rhombohedral CoPtF6 [R-3, No. 148], +1.6% (10-10) biaxial strain, out-of-plane dimension fixed; PBEsol+DMFT; largest local d moment surviving at long times in the paramagnet 2.931 μB; largest instantaneous d-shell magnetic moment 2.946 μB
tetragonal NbIrAl2 [P4/mmm, No. 123]; PBEsol+DMFT; largest local d moment surviving at long times in the paramagnet 0.078 μB; largest instantaneous d-shell magnetic moment 1.707 μB; quasiparticle mass renormalisation 1.073
orthorhombic Hf2TaVC4 [Cmmm, No. 65]; PBEsol+DMFT; largest local d moment surviving at long times in the paramagnet 0.324 μB; largest instantaneous d-shell magnetic moment 1.790 μB; quasiparticle mass renormalisation 1.203
Hf2IrRh [Fm-3m]; PBEsol+DMFT; largest local d moment surviving at long times in the paramagnet 0.091 μB; largest instantaneous d-shell magnetic moment 1.211 μB; quasiparticle mass renormalisation 1.044
orthorhombic Ti5Ga [Cmmm, No. 65]; PBEsol+DMFT; largest local d moment surviving at long times in the paramagnet 0.274 μB; largest instantaneous d-shell magnetic moment 1.678 μB; quasiparticle mass renormalisation 1.244
CrPt4Pd [Pmmm]; PBEsol+DMFT; largest local d moment surviving at long times in the paramagnet 2.945 μB; largest instantaneous d-shell magnetic moment 3.376 μB
Hf2TiMnAl3 [P6mm], +2% uniaxial strain along [11-20]; PBEsol+DMFT; largest local d moment surviving at long times in the paramagnet 2.130 μB; largest instantaneous d-shell magnetic moment 2.818 μB
orthorhombic Sr2CoRuFe2Si4 [C222, No. 21]; PBEsol+DMFT; largest local d moment surviving at long times in the paramagnet 0.407 μB; largest instantaneous d-shell magnetic moment 1.739 μB; quasiparticle mass renormalisation 1.367
tetragonal LaRuNiP2 [I-4m2, No. 119]; PBEsol+DMFT; largest local d moment surviving at long times in the paramagnet 0.159 μB; largest instantaneous d-shell magnetic moment 1.465 μB; quasiparticle mass renormalisation 1.187
ilmenite-type nickel titanium trioxide, +4.5% uniaxial deformation along [1-100], cell otherwise fixed; PBEsol+DMFT (remark: not the ground state); largest local d moment surviving at long times in the paramagnet 1.872 μB; largest instantaneous d-shell magnetic moment 1.910 μB
tetragonal BaLaNiO4 [I4mm, No. 107]; PBEsol+DMFT; largest local d moment surviving at long times in the paramagnet 0.558 μB; largest instantaneous d-shell magnetic moment 1.368 μB; quasiparticle mass renormalisation 2.460
hexagonal Ni6AgSb [P-6m2, No. 187]; PBEsol+DMFT; largest local d moment surviving at long times in the paramagnet 0.233 μB; largest instantaneous d-shell magnetic moment 1.000 μB; quasiparticle mass renormalisation 1.981
VAl2 [P6/mmm]; PBEsol+DMFT; largest local d moment surviving at long times in the paramagnet 0.761 μB; largest instantaneous d-shell magnetic moment 2.063 μB; quasiparticle mass renormalisation 1.675
orthorhombic TiZr2N [Immm, No. 71]; PBEsol+DMFT; largest local d moment surviving at long times in the paramagnet 0.156 μB; largest instantaneous d-shell magnetic moment 1.551 μB; quasiparticle mass renormalisation 1.087
rhombohedral PdPtH6 [R-3, No. 148]; PBEsol+DMFT; largest local d moment surviving at long times in the paramagnet 0.029 μB; largest instantaneous d-shell magnetic moment 0.813 μB; quasiparticle mass renormalisation 1.021
D022 NbPd3 [I4/mmm, No. 139]; PBEsol+DMFT; largest local d moment surviving at long times in the paramagnet 0.176 μB; largest instantaneous d-shell magnetic moment 1.771 μB; quasiparticle mass renormalisation 1.153